Computed values

| compound | case | method | W-S distance [Å] | W-Cl distance (center to ligand) [Å] | Cl-W-Cl angle [degrees] | Cl-W-S angle [degrees] |
|---|---|---|---|---|---|---|
| gaseous WSCl3⁺ | singlet, cation of: trichlorosulfidotungsten | ωB97X-D3(BJ) | 2.052 | 2.180 | 111 | 107 |